Calculated properties

amorphous InGaZnO4 of low density (5.53 g/cm³), Zn atom (bonded to 5 O; 3.07 Å from the defect) at interstitial H (charge -1; as a hydroxyl; nearest metals Zn at 2.3 Å, Zn at 2.4 Å, Ga at 3.0 Å, In at 3.0 Å and Zn at 3.0 Å) / HSE06 on r2SCAN geometries (remark: such values missed their lab check; a learned potential made the glass; metals trap two of the electrons, and in HSE06 such forms are almost never as stable as charge +1; includes a lasting rearrangement of the glass) / quadrupole coupling C_Q of ⁶⁷Zn 22.3 MHz